YAl3N4 (Cm), Ni on the Al site, ordered alloy, Wyckoff position 2a, coordinated by 4 N at an average distance of 1.96 Å | DD-RSH-CAM (remark: less sure for a partly filled d or f shell; this method missed its lab check) | (4+/−) thermodynamic transition level above the valence band edge 1.08 eV | (4+/−) thermodynamic transition level below the conduction band edge 3.19 eV
wz-CoO(0001) with 5.7 bridging OH nm⁻², as a model of the native oxide on cobalt, reaction O-H* + Hf(NMe2)4 → O-Hf(NMe2)3* + HNMe2 (Hf(NMe2)4 = tetrakis(dimethylamido)hafnium) at a full inhibitor layer of butanethiol (bound by BuSH + OH* → C4H9S* + H2O; 5.7 per nm²), less one molecule per cell,, surface cell area 1.40 nm², p = 10 Pa | transition-state theory on r2SCAN+rVV10 (remark: not checked against measurements; from a constrained structure, not a true saddle; the final products' energy is unknown; with estimated vibrations) | base-10 logarithm of the per-site net rate in s⁻¹ at 150 °C, assuming no competing reactions -40.6 | base-10 logarithm of the per-site net rate in s⁻¹ at 250 °C, assuming no competing reactions -33.8 | base-10 logarithm of the per-site net rate in s⁻¹ at 350 °C, assuming no competing reactions -29.3